Simulation summary

According to transition-state theory on r2SCAN+rVV10 with PBEsol's prefactor, a single Ru adatom at a B step (with a triangular microfacet), with Al in every third site of its edge, of Ru(0001) (remark: this method missed its lab check on barriers; the program warned about an electronic state; functionals disagree on its spin; the slab's magnetism may be an artefact; the added element's arrangement is assumed; the prefactor is assumed, and may be tenfold off) has a frequency per pathway of exchange descent at the step edge at 25 °C of 3e+08 s⁻¹, a frequency per pathway of exchange descent at the step edge at 100 °C of 1.9e+09 s⁻¹, a frequency per pathway of exchange descent at the step edge at 250 °C of 1.7e+10 s⁻¹ and a frequency per pathway of exchange descent at the step edge at 400 °C of 5.4e+10 s⁻¹.

According to transition-state theory on rev-vdW-DF2//r2SCAN+rVV10, the reaction HfCl4 → HfCl3* + Cl* on Ru(0001) surface covered by disordered RuO₂ with 3.8 OH/nm² (Ru native-oxide model) (1.57 nm² slab cell, gas phase at 10 Pa) (remark: this method missed its lab check on sticking probabilities; a structure isn't fully relaxed; from a constrained structure, not a true saddle; includes a change of the surface's moments; its electronic state is in doubt; one patch of a glass that a learned potential made; the product can fall back, so it assumes a further step that takes 1 s; with estimated vibrations) has a log10(r_net / s⁻¹) per site at 150 °C, competing reactions neglected of 4.0, a log10(r_net / s⁻¹) per site at 250 °C, competing reactions neglected of 3.3, a log10(r_net / s⁻¹) per site at 350 °C, competing reactions neglected of 1.6 and a log10(r_net / s⁻¹) per site at 450 °C, competing reactions neglected of -0.6.

At the r2SCAN-D4/SMD//B3LYP-D4 level, the aqueous cleavage of the Ti-O bond of Ti(OH)3-OTi(OH)3 (a cluster model of TiO2) by NH3 (3 further explicit waters, etchant at 1 mol/L, a path on which the metal first binds the new group) (remark: this method missed its lab check; the change with temperature is unreliable; the metal has fewer neighbors than in many solids, so may react far more easily than its film; the metal may hold too few waters; ωB97M-V's barriers on metals are below measured ones; forms with a further bridge, which can be much lower, were left out) shows a log10 of the pseudo-first-order Eyring rate constant per bond in s⁻¹ at 80 °C and 1 mol/L etchant of 3.8.

According to scalar-relativistic r2SCAN, an isolated neutral Mg–Kr atom pair (lowest state identified, negative values mean the krypton end is negative) has an electric dipole moment at an internuclear distance of 1.8 Å of 4.96 D, an electric dipole moment at an internuclear distance of 2 Å of 4.76 D, an electric dipole moment at an internuclear distance of 2.2 Å of 4.29 D, an electric dipole moment at an internuclear distance of 2.4 Å of 3.66 D, an electric dipole moment at an internuclear distance of 2.6 Å of 2.97 D and an electric dipole moment at an internuclear distance of 2.8 Å of 2.30 D.

According to DFT-r2SCAN, an O atom (bonded to 3 In; 2.70 Å from the defect) at interstitial H (charge +1; as a hydroxyl; nearest metals Zn at 2.4 Å, In at 2.8 Å, Zn at 2.8 Å, Zn at 2.8 Å and In at 2.9 Å) in amorphous In-Zn-O with In:Zn = 1:5 (remark: such values missed their lab check; a learned potential made the glass; includes a lasting rearrangement of the glass; the sign means little, as η is near 1) has a ¹⁷O quadrupole coupling C_Q (eQV_zz/h) of 3.93 MHz and an asymmetry parameter of the nuclear quadrupole interaction of 0.99.

At the ωB97M-V/C-PCM//B3LYP-D4 level, the conversion of Si(CH₃)₄ and HF to CH₄ and SiF(CH₃)₃ in an aqueous medium (1 M undissociated species in pure water, implicit solvent only) (remark: checked against only a few measurements) shows a Gibbs free energy of reaction at 25 °C of -148.1 kJ/mol.

According to detailed balance with unit sticking on RPBE//rev-vdW-DF2, cyclo[CH2CH2CH2CHCH] adsorbed on N-terminated ε-TaN(10-11) (remark: the same calculation in rev-vdW-DF2 missed its lab check on binding energies) has a log10 k_des (s⁻¹) at 200 °C of 11.0, a log10 k_des (s⁻¹) at 300 °C of 12.2 and a log10 k_des (s⁻¹) at 400 °C of 13.1.

According to r2SCAN+rVV10, the etch step (*O)SiF3 + H2O(g) → *OH + SiF3(OH)(g) (H2O breaking the last Si-O back bond; once the site has reacted with 1 HF) on OH-covered amorphous SiO₂ (4.1 nm⁻²) (site with one Si atom initially bonded to three F (1.56, 1.57, 1.57 Å) and one O (1.59 Å), 1.45 nm² surface cell) (remark: one patch of a glass that a learned potential made; one site of one small amorphous model; the surface is metastable, as it has a lower form) has a bond distance of the new O–H bond in the final state of 0.96 Å.

According to transition-state theory on rev-vdW-DF2//r2SCAN+rVV10, the reaction Hf(NMe2)4 → HfC8H24N4(H)* (in which the surface's O-H bond parts, with what it took from the surface in brackets; Hf(NMe2)4 = tetrakis(dimethylamido)hafnium) at a full inhibitor layer of 3-hexyne (bound by hexyne + H* → C6H11*; 2.5 per nm²), less one molecule per cell, on amorphous HfO₂ with 6.7×10¹⁴ OH/cm² (1.19 nm² slab cell, gas phase at 10 Pa) (remark: not checked against measurements; an unconfirmed saddle; one patch of a glass that a learned potential made; with estimated vibrations) has a log10 of the surface reaction rate constant relative to the adsorbed state, k in s⁻¹, T = 250 °C of 9.7.

According to r2SCAN on HSE06 geometries, a zinc–oxygen divacancy (V(Zn)–V(O)) in B4 ZnO (charge +2, spin 1, about Cs symmetry, nucleus: O with 3 Zn at 2.00 to 2.01 Å, with the most spin, mean of 2 alike) has a ¹⁷O nuclear quadrupole coupling e²Qq/h of -6.88 MHz and an integrated spin magnetization in the atom's Voronoi volume of 0.568 electrons.

According to B3LYP-D4/C-PCM, neutral Si–N hydrolysis of Si(NH₂)₂(OH)-NH₂ (Si3N4 cluster model) in water (3 additional explicit water molecules, pure water, associative mechanism) (remark: this method missed its lab check; ωB97M-V's Si-N barriers are far below those from measured etch rates) has a free-energy increase ΔG at 25 °C between the two states identified by ωB97M-V as setting the barrier of 61.4 kJ/mol.

At the RPBE//rev-vdW-DF2 level, the reaction CCCCC* → CCCC* + C* on Al-terminated RuAl(100) (remark: a much lower path may exist) shows an E_a from the adsorbed reactant of 2.08 eV.